Simulation summary

DFT-r2SCAN gives strontium magnesium arsenide (SrMg2As2) [No. 164] a net magnetic moment of 0.00 μB/atom.
r2SCAN+rVV10 gives Li2B2S5 [No. 15] a net magnetic moment of 0.00 μB/atom.
DFT-r2SCAN predicts that rhombohedral PbCsF3 has a net magnetic moment of 0.00 μB/atom.
r2SCAN+rVV10 predicts that Ca2Rh3Bi5 intermetallic [No. 36] has a net magnetic moment of 0.00 μB/atom.
rev-vdW-DF2 gives LaZnSn intermetallic [No. 194] a net magnetic moment of 0.00 μB/atom.
DFT-r2SCAN gives strontium aluminum germanide (Sr2Al7Ge) [No. 99] a net magnetic moment of 0.00 μB/atom.
DFT-r2SCAN predicts that TiLuSbO6 [No. 149] has a net magnetic moment of 0.00 μB/atom.
DFT-r2SCAN predicts that CaCu9Cd2 [P4/mbm] has a net magnetic moment of 0.00 μB/atom.
DFT-r2SCAN gives Mn5Si3-type Y5Si3 a net magnetic moment of 0.00 μB/atom.
DFT-r2SCAN gives titanium tin oxide (Ti3Sn2O10) [No. 113] a net magnetic moment of 0.00 μB/atom.
r2SCAN+U predicts that CuY2Ge4O12 [No. 2] (remark: the magnetic order is undecided) has a net magnetic moment of 0.05 μB/atom.
HSE06+D3 predicts that silver indium telluride (AgInTe2) [No. 122] has a net magnetic moment of 0.00 μB/atom.
vdW-DF-cx predicts that La4P2Br3 [No. 164] has a net magnetic moment of 0.00 μB/atom.
HSE06+D3 gives HfSeS [No. 11] a net magnetic moment of 0.00 μB/atom.
r2SCAN+U gives barium magnesium antimonide (BaMg2Sb2) [No. 164] a net magnetic moment of 0.00 μB/atom.
r2SCAN+rVV10 gives SnLi2SiS4 [No. 121] a net magnetic moment of 0.00 μB/atom.
DFT-r2SCAN gives niobium gallium antimonide (Nb5GaSb2) [No. 140] a net magnetic moment of 0.00 μB/atom.
DFT-r2SCAN gives Y2CoAl8 intermetallic [No. 123] a net magnetic moment of 0.00 μB/atom.
DFT-r2SCAN predicts that CsCl-type AuCs has a net magnetic moment of 0.00 μB/atom.
DFT-r2SCAN gives PuIn intermetallic [No. 123] a net magnetic moment of 0.00 μB/atom.
r2SCANh gives Ba2Ta2O7 [Cmcm] a net magnetic moment of 0.00 μB/atom.
r2SCANh predicts that BaCa3La2Sb2O12 [P1] has a net magnetic moment of 0.00 μB/atom.
DFT-r2SCAN predicts that Nb3Au2 intermetallic [No. 139] has a net magnetic moment of 0.00 μB/atom.
r2SCAN+rVV10 predicts that Ga4HgAs4Se [No. 44] has a net magnetic moment of 0.00 μB/atom.